Calculated properties

formula, system, method, remark, thermodynamic energy threshold E_thr at 0 K [eV]
gas-phase DEA channel GeH₂(NH₃) + e⁻ → GeH₂⁻ + NH₃, -, PBE0-D3(BJ)//ωB97X-D3(BJ), not checked against measurements, -0.18
the gas-phase dissociative ionization e⁻ + SiOCl(OH) → SiOCl⁺ + OH + 2 e⁻, -, B2GP-PLYP-D3(BJ)//ωB97X-D3(BJ), not checked against measurements, 14.45
gas-phase dissociative electron attachment e⁻ + VO(OMe) → VO⁻ + OCH3, -, CCSD(T)//ωB97X-D3(BJ), not checked against measurements; some of this molecule's thresholds have a large triples correction; spin-contaminated, 2.90
the gas-phase dissociative electron attachment e⁻ + MgCl(NH2) → MgCl + NH2⁻, -, PBE0-D3(BJ)//ωB97X-D3(BJ), not checked against measurements, 2.79
gas-phase dissociative electron attachment e⁻ + VO(OiPr) → VO⁻ + OiPr, -, CCSD(T)//ωB97X-D3(BJ), not checked against measurements; some of this molecule's thresholds have a large triples correction; spin-contaminated, 3.01
the gas-phase dissociative ionization e⁻ + Co(CO)(NO)(PF3) → Co(CO)(NO) + PF3⁺ + 2 e⁻, -, r²SCAN-D4//ωB97X-D3(BJ), not checked against measurements, 12.68
the gas-phase dissociative electron attachment e⁻ + 4-FC6H4NH2 → C6H4F⁻ (SMILES Fc1cc[c]cc1) + NH2, parent molecule: 4-fluoroaniline, CCSD(T)//ωB97X-D3(BJ), not checked against measurements, 3.05
gas-phase dissociative ionization e⁻ + Zr(OMe)4 → Zr(OMe)3 + OCH3⁺ (rearranged) + 2 e⁻, -, B2GP-PLYP-D3(BJ)//ωB97X-D3(BJ), not checked against measurements, 12.09
gas-phase dissociative ionization e⁻ + ZnMe(NCO) → ZnMe⁺ + NCO + 2 e⁻, -, PBE0-D3(BJ)//ωB97X-D3(BJ), not checked against measurements, 11.83
gas-phase DEA reaction CF₃CHFCF₃ + e⁻ → CF₃CHFCF₂ + F⁻, "parent molecule: 1,1,1,2,3,3,3-heptafluoropropane", PBE0-D3(BJ)//ωB97X-D3(BJ), not checked against measurements, 1.90
gas-phase dissociative electron attachment e⁻ + AuCl(PMe3) → Au(PMe3) + Cl⁻, -, PBE0-D3(BJ)//ωB97X-D3(BJ), not checked against measurements, 1.12
gas-phase DEA channel TiCl(OH)₂ + e⁻ → TiCl(OH)⁻ + OH, -, r²SCAN-D4//ωB97X-D3(BJ), not checked against measurements, 4.39